Computed values

1. clean α-Al2O3(0001) surface, C atom (bonded to 3 H and N; C-N 1.45 Å; one of 8 alike) of intact adsorbed Ta(NMe2)5, adsorbate coverage of 0.73 per nm²: HSE06 ΔSCF on r²SCAN+rVV10 geometries (remark: its lab check passed, but had no case like this; partly dissociated, with a bond stretched by over 18%; at best metastable, as a reacted form is lower) C 1s binding energy (referenced to the vacuum level of the adsorbate-free surface, calibrated to one measured line) 290.68 eV
2. α-cristobalite SiO2(101) with 4.9 single silanols per nm², C atom (in C10H28GeO2SbSi2; bonded to 3 H and Si; one of 6 alike) of the adsorbed product of the step O-Ge(OEt)3* + Sb(SiMe3)3 → O-Ge(OEt)2(Sb(SiMe3)2)* + SiMe3(OEt) (earlier: Ge(OEt)4 binds at O-H and loses OEt as EtOH), coverage 0.61 per nm²: PBEsol ΔSCF on r²SCAN+rVV10 geometries (remark: its lab check passed, but had no case like this; the product may have lower forms; less sure, as electrons probably drifted into a level that the hole pulls down) C 1s binding energy (referenced to the vacuum level of the adsorbate-free surface, calibrated to one measured line) 289.70 eV
3. clean m-HfO2(-111), C atom (bonded to H, O and 2 C) of intact adsorbed AlMe2(OiPr), adsorbate coverage of 0.76 per nm²: HSE06 ΔSCF on r²SCAN+rVV10 geometries (remark: its lab check passed, but had no case like this) C 1s binding energy (referenced to the vacuum level of the adsorbate-free surface, calibrated to one measured line) 291.89 eV